Calculated properties

MgLi2SiS4 in Pmn21, orthorhombic by phonons at Γ and the response to a field (r2SCAN) → static permittivity entered in the AMSET transport calculation 6.4, effective polar phonon frequency in energy units 52 meV